Crystal & System & Functional & Shortest Ta-N distance to the leaving ligand in the reactant [Å] & Longest Ta-N distance to the leaving ligand in the reactant [Å] & Total Wiberg-Mayer bond order to the leaving ligand & Bader charge on the leaving ligand in the reactant [e] & Electronic dissociation energy to unrelaxed fragments [kJ/mol] \\
\hline
gas-phase reaction TaCl4(iPr-amd) → TaCl4 + iPr-amd & iPr-amd: N,N'-diisopropylacetamidinato & PBE0-D3(BJ) & 2.115 & 2.136 & 1.24 & -0.39 & 541 \\